Simulation summary

Within DD-PBE0 on HSE06 geometries, the O vacancy complexed with Zr at the Y position in cubic yttrium oxide (Ia$\bar{3}$, no. 206) (charge 0, spin 1/2, on the Y site with 6 O at a mean 2.28 Å, about C1 symmetry, nucleus: Y with 5 O at 2.26 to 2.32 Å, 3.75 Å from the atom with the most spin) (remark: the isotropic part lacks core polarization) is found to have an isotropic hyperfine constant a of yttrium-89 of -62.1 MHz and an axial component b of the ⁸⁹Y hyperfine tensor (where A∥ = a + 2b) of -3.53 MHz.